{"formula": "ScGaZnO4", "sg": "R3m", "case": "+0.75% biaxial strain in the (0001) plane", "xc": "MS-PBEl", "E_strain [meV per atom]": 0.894, "mean in-plane stress σ_∥ (positive = tensile) [GPa]": 1.988}
{"formula": "Ag2Ga2S3Te", "sg": "C2", "case": "-1.5% biaxial strain in the (010) plane", "xc": "r²SCAN", "E_strain [meV per atom]": 2.167, "mean in-plane stress σ_∥ (positive = tensile) [GPa]": -0.988}
{"formula": "WN2 (tungsten dinitride)", "sg": "P-6m2", "case": "+2.4% biaxial strain in the (10-10) plane, other dimensions held", "xc": "r2SCAN+SOC", "E_strain [meV per atom]": 34.08, "mean in-plane stress σ_∥ (positive = tensile) [GPa]": 22.14}
{"formula": "Si7C", "sg": "Pmm2", "case": "-2.4% uniaxial strain along [010]", "xc": "Tersoff (force field)", "E_strain [meV per atom]": 5.107, "σ_uniaxial (tensile > 0) [GPa]": -3.958}
{"formula": "NbAs", "sg": "I41md", "case": "+5.4% shear strain between [100] and [001]", "xc": "PET-MAD-S 1.6 (machine-learned potential)", "E_strain [meV per atom]": 14.54, "shear stress τ [GPa]": 5.052}
{"formula": "Mg3HgS4", "sg": "P-43m", "case": "+2% biaxial strain in the (110) plane", "xc": "r²SCAN", "E_strain [meV per atom]": 5.602, "mean in-plane stress σ_∥ (positive = tensile) [GPa]": 1.920}
{"formula": "SrMgZn2F8", "sg": "Cmmm", "case": "+0.8% biaxial strain in the (001) plane", "xc": "PBEsol", "E_strain [meV per atom]": 0.702, "mean in-plane stress σ_∥ (positive = tensile) [GPa]": 1.066}
{"formula": "In3GaAl2N6", "sg": "P3m1", "case": "-1.2% biaxial strain in the (0001) plane", "xc": "r2SCAN+D3(BJ)-ATM", "E_strain [meV per atom]": 3.919, "mean in-plane stress σ_∥ (positive = tensile) [GPa]": -4.091}
{"formula": "Rb2TeS2", "sg": "Cmc21", "case": "+2% biaxial strain in the (001) plane", "xc": "PET-OMAD-S+D3(BJ) (machine-learned potential)", "E_strain [meV per atom]": 3.578, "mean in-plane stress σ_∥ (positive = tensile) [GPa]": 0.965}
{"formula": "Mg3Zn2Te5", "sg": "I-4m2", "case": "+1.5% uniaxial strain along [001]", "xc": "LDA", "E_strain [meV per atom]": 0.712, "σ_uniaxial (tensile > 0) [GPa]": 0.507}
{"formula": "Sc2GaAlN4", "sg": "P2/m", "case": "-1% uniaxial strain along [100]", "xc": "PBEsol", "E_strain [meV per atom]": 1.162, "σ_uniaxial (tensile > 0) [GPa]": -3.518}
{"formula": "Hf2N2S", "sg": "Immm", "case": "-3.6% uniaxial strain along [010], other dimensions held", "xc": "PBEsol", "remark": "doubtful", "E_strain [meV per atom]": 20.89}
{"formula": "YSc5WO12", "sg": "P1", "case": "+1% biaxial strain in the (001) plane", "xc": "r²SCAN", "E_strain [meV per atom]": 2.134, "mean in-plane stress σ_∥ (positive = tensile) [GPa]": 2.871}
{"formula": "ZrGe2O6", "sg": "P-31m", "case": "+6.75% shear strain between [11-20] and [0001]", "xc": "r²SCAN", "E_strain [meV per atom]": 22.70, "shear stress τ [GPa]": 10.34}
{"formula": "KClF6", "sg": "R-3", "case": "+2.25% uniaxial strain along [11-20]", "xc": "LDA", "E_strain [meV per atom]": 0.780, "σ_uniaxial (tensile > 0) [GPa]": 0.892}
{"formula": "MgTe", "sg": "R-3m", "case": "+2% uniaxial strain along [11-20], other dimensions held", "xc": "r2SCAN+D3(BJ)", "E_strain [meV per atom]": 2.270, "σ_uniaxial (tensile > 0) [GPa]": 1.095}
{"formula": "Hf2MoSiC4", "sg": "P3m1", "case": "+1.5% uniaxial strain along [1-100]", "xc": "AM05", "remark": "doubtful: the cells may differ in a second way, such as a distortion that only some of them made, so their differences needn't come from the stated change", "E_strain [meV per atom]": 1.481}
{"formula": "B2PAs", "sg": "P-4m2", "case": "-2.4% uniaxial strain along [100]", "xc": "PBEsol", "E_strain [meV per atom]": 8.148, "σ_uniaxial (tensile > 0) [GPa]": -8.851}
{"formula": "SnSe (tin(II) selenide)", "sg": "P3m1", "case": "+2.4% biaxial strain in the (0001) plane", "xc": "r2SCAN+rVV10", "E_strain [meV per atom]": 5.703, "mean in-plane stress σ_∥ (positive = tensile) [GPa]": 1.223}
{"formula": "In2Ga2PAs3", "sg": "P3m1", "case": "+2.4% uniaxial strain along [0001]", "xc": "PET-OMAD-S (machine-learned potential)", "E_strain [meV per atom]": 5.059, "σ_uniaxial (tensile > 0) [GPa]": 2.681}
{"formula": "ZB indium(III) phosphide", "case": "+3.6% shear strain between [001] and [110]", "xc": "vdW-DF-cx", "E_strain [meV per atom]": 4.280, "shear stress τ [GPa]": 1.465}
{"formula": "In7P6Sb", "sg": "R3m", "case": "+1.5% shear strain between [1-100] and [11-20]", "xc": "PET-OMAD-S (machine-learned potential)", "E_strain [meV per atom]": 0.509, "shear stress τ [GPa]": 0.415}
{"formula": "MgLiCuSnS4", "sg": "I-4", "case": "+3% biaxial strain in the (001) plane", "xc": "rev-vdW-DF2", "E_strain [meV per atom]": 5.546, "mean in-plane stress σ_∥ (positive = tensile) [GPa]": 1.480}
{"formula": "paratellurite (tellurium(IV) oxide)", "case": "+2.4% uniaxial strain along [100], other dimensions held", "xc": "r2SCAN+rVV10", "E_strain [meV per atom]": 1.528, "σ_uniaxial (tensile > 0) [GPa]": 1.401}
{"formula": "GaAlN2", "sg": "P4/mmm", "case": "-3% uniaxial strain along [100]", "xc": "N12", "E_strain [meV per atom]": 13.08, "σ_uniaxial (tensile > 0) [GPa]": -16.53}
{"formula": "ZrMnCoGe", "sg": "F-43m", "case": "+3% biaxial strain in the (001) plane, other dimensions held", "xc": "r²SCAN", "E_strain [meV per atom]": 32.34, "mean in-plane stress σ_∥ (positive = tensile) [GPa]": 11.90}
{"formula": "MgV2O6", "sg": "C2/m", "case": "-3.6% uniaxial strain along [100], other dimensions held", "xc": "MACE-MPA-0 (machine-learned potential)", "remark": "doubtful: a label or description may not fit the structure that was computed", "E_strain [meV per atom]": 3.564, "σ_uniaxial (tensile > 0) [GPa]": -1.950}
{"formula": "K2NiF4-type Ca2SiO4", "sg": "I4/mmm", "case": "+3% biaxial strain in the (100) plane, other dimensions held", "xc": "rigid-ion Morse (force field)", "E_strain [meV per atom]": 21.83, "mean in-plane stress σ_∥ (positive = tensile) [GPa]": 9.740}
{"formula": "Ca4H6BrCl", "sg": "C2/m", "case": "+1.5% biaxial strain in the (010) plane, other dimensions held", "xc": "PBEsol", "E_strain [meV per atom]": 2.043, "mean in-plane stress σ_∥ (positive = tensile) [GPa]": 1.501}
{"formula": "stannite CCdTS", "case": "+2.4% uniaxial strain along [001]", "xc": "PET-OMAD-S (machine-learned potential)", "E_strain [meV per atom]": 1.488, "σ_uniaxial (tensile > 0) [GPa]": 0.976}
{"formula": "Al4NSb3", "sg": "I-42m", "case": "+3% uniaxial strain along [110]", "xc": "MACE-MPA-0 (machine-learned potential)", "E_strain [meV per atom]": 4.627, "σ_uniaxial (tensile > 0) [GPa]": 2.115}
{"formula": "Sr3Al2O6 (tristrontium aluminate)", "sg": "I4/mmm", "case": "+1.6% biaxial strain in the (001) plane", "xc": "rigid-ion Morse (force field)", "E_strain [meV per atom]": 5.355, "mean in-plane stress σ_∥ (positive = tensile) [GPa]": 3.984}